Calculations on BaAgGaSn2 (I4mm) with PBEsol yield a density of states N(E) averaged over approximately EF ± 0.2 eV of 0.338 states/eV per atom, a modulus of rigidity (Hill average) of 23.14 GPa, a VRH Young's modulus of 60.92 GPa, an elastic tensor component C11 of 71.52 GPa, an elastic tensor component C12 of 47.19 GPa and an elastic tensor component C13 of 45.56 GPa. Calculations on Ge2In2S5 (#164) with LDA yield a density of states N(E) averaged over approximately EF ± 0.2 eV of 0.213 states/eV per atom. With N12, we obtain for intermetallic Ta5Pt (#12) a density of states N(E) averaged over approximately EF ± 0.2 eV of 0.668 states/eV per atom. With LAK, we obtain for the yttrium aluminum carbide Y6Al2C (#225) (on the lattice of Y6Al2O) a density of states N(E) averaged over approximately EF ± 0.2 eV of 0.689 states/eV per atom. Calculations on intermetallic Pd2Tl3 (#164) with rMS-RPBEl yield a density of states N(E) averaged over approximately EF ± 0.2 eV of 0.274 states/eV per atom. With PBEsol, we obtain for the barium lanthanum manganese oxide BaLaMnO4 (#107) a density of states N(E) averaged over approximately EF ± 0.2 eV of 0.168 states/eV per atom, a DOS spin polarization near EF of 46.99 %, a modulus of rigidity (Hill average) of 55.40 GPa, a VRH Young's modulus of 145.1 GPa, an elastic tensor component C11 of 218.7 GPa and an elastic tensor component C12 of 79.63 GPa. Calculations on Zr2VCN2 (#8) with BLYP yield a density of states N(E) averaged over approximately EF ± 0.2 eV of 0.755 states/eV per atom. With TASK, we obtain for the silver lanthanum indium silicide Ag2LaInSi (#107) a density of states N(E) averaged over approximately EF ± 0.2 eV of 0.329 states/eV per atom. Calculations on Ti3RePd2 (P4/mmm) (on the lattice of Ti3ReNi2) with OFR2 yield a density of states N(E) averaged over approximately EF ± 0.2 eV of 0.930 states/eV per atom. With SCAN+rVV10, we obtain for AlB3As4 (#160) (on the lattice of AlB3P4) a density of states N(E) averaged over approximately EF ± 0.2 eV of 0.099 states/eV per atom. Calculations on V4GeSn3 (P-43m) with mBEEF (remark: not the ground state) yield a density of states N(E) averaged over approximately EF ± 0.2 eV of 1.344 states/eV per atom, a DOS spin polarization near EF of -18.41 % and a maximum site-projected spin moment of 2.654 μ_B. With WC, we obtain for Ni3InSn2 (P6/mmm) (+3% biaxial strain in the (0001) plane, other dimensions held) a density of states N(E) averaged over approximately EF ± 0.2 eV of 0.395 states/eV per atom. With PBEsol, we obtain for intermetallic Ti6InGa (#187) a density of states N(E) averaged over approximately EF ± 0.2 eV of 0.939 states/eV per atom, a modulus of rigidity (Hill average) of 50.79 GPa, a VRH Young's modulus of 133.9 GPa, an elastic tensor component C11 of 188.0 GPa, an elastic tensor component C12 of 100.5 GPa and an elastic tensor component C13 of 72.04 GPa. With r2SCAN+SOC, we obtain for the yttrium aluminum carbide Y2AlC (#166) a density of states N(E) averaged over approximately EF ± 0.2 eV of 0.623 states/eV per atom and an average electron speed at the Fermi level of 3.358 10⁵ m/s. Calculations on A15 Ta3Au with WC yield a density of states N(E) averaged over approximately EF ± 0.2 eV of 1.474 states/eV per atom. With HSE12s+SOC, we obtain for intermetallic LaPd4Cu (#65) a density of states N(E) averaged over approximately EF ± 0.2 eV of 0.185 states/eV per atom.